Calculated properties

| formula | symmetry | case | functional | ΔM_tot per vacancy [μB] |
|---|---|---|---|---|
| Zr6IrGa2 | P-62m, hexagonal | neutral Ga-site vacancy | r²SCAN | 0.00 |
| V2O5 | P4/n | neutral O vacancy | r²SCAN | 2 |
| La6MgAl3AsSe13 | P3, trigonal | neutral Se-site vacancy | r²SCAN | 0.00 |
| LiSr4BiTe3 | Pmmn, orthorhombic | neutral Te-site vacancy | r2SCAN+rVV10 | 0.00 |
| MgVSiO4 | P4122, tetragonal | neutral Si-site vacancy | r2SCAN+U | 2 |
| Ca15Ge8SiO32 | P1, triclinic | neutral Ge-site vacancy | r2SCANh | 0.00 |
| rock-salt HfN | Fm-3m | neutral N vacancy | r²SCAN | 0.00 |
| Ca3VO4 | R-3m, rhombohedral | neutral vanadium-site vacancy | r2SCAN+U | 1 |
| YIr2Si2 | I4/mmm, tetragonal | neutral Y-site vacancy | r²SCAN | 0.00 |
| W3SeF16 | P1, triclinic | neutral W-site vacancy | r2SCAN+rVV10 | 0.00 |
| TiAs2O5 | Pbcn, orthorhombic | neutral O-site vacancy | HSE | 0.00 |
| K5Li5Tl2Ba5Zn6GeF36 | Cm, monoclinic | neutral Zn-site vacancy | r²SCAN | 0.00 |
| AgGaSiS4 | I-4, tetragonal | neutral Ga-site vacancy | r²SCAN | 1 |
| Sc3TiN4 | Cmmm | neutral N vacancy | r²SCAN | 0.00 |
| NiTeO3 | P63 | neutral O vacancy | r2SCANh | 0.00 |
| BaCuScS3 | Cmcm, orthorhombic | neutral S-site vacancy | r²SCAN | 0.00 |